Calculated properties

Ca1 O4 S1 (space group F-43m)
functional: DFT (PBE)
lowest optical phonon at the zone centre (negative if imaginary): -29.94 cm⁻¹

ordered Ta0.5Nb0.5Ga3 (space group P4/mmm), under biaxial strain of +3% in the (001) plane
functional: r2SCAN meta-GGA
volume: 16.3 Å³/atom

Ba1 O6 Sn1 Sr1 Zr1 (space group P4/nmm)
functional: r2SCAN meta-GGA
remark: doubtful
hole mass (harmonic mean over directions): 1.245 m_e

C1 Ge2 Sn3 (space group Cm)
functional: PET-MAD-S 1.6 (machine-learned potential)
remark: without LO-TO splitting
highest zone-center phonon frequency: 534 cm-1

ordered Ge1.5Si1.5N4 (space group Cc), (010)-plane biaxial strain: +3%, cell clamped out of plane
functional: DFT (PBE)
remark: doubtful
hole mass (harmonic mean over directions): 1.619 m_e

Pd1 Se1 (space group P4_2/m)
functional: rSCAN
calculated band gap: 0.00 eV
measured: band gap 0.2 eV (B34, polycrystal, thermal gap, n-type)

AlBN2 (space group P-4m2), +3.6% shear strain between [100] and [001]
functional: DFT (PBEsol)
calculated band gap: 2.90 eV

B1 Fe1 (space group Pnma)
functional: WC
net magnetic moment: 0.59 μB/atom
measured: saturation moment per atom 0.56 μB (extrapolated to 0 K)

ordered In0.5Ga0.5S, isolated sheet
functional: r2SCAN meta-GGA
remark: doubtful
ionization energy: 6.77 eV

Hf2 O6 Zr1 (space group C222)
functional: DFT (PBEsol)
lowest optical phonon at the zone centre (negative if imaginary): 27.91 cm⁻¹
mean electronic relative permittivity: 2.739
long-wavelength refractive index (mean over directions): 1.655

Al1 As4 Ga5 P2 (space group R3)
functional: DFT (PBEsol)
volume: 21.8 Å³/atom

Pt2Ni2GeSi3 (space group P4mm), +1% biaxial strain in the (001) plane
functional: r2SCAN meta-GGA
density of states within about 0.2 eV of the Fermi level: 0.257 states/eV per atom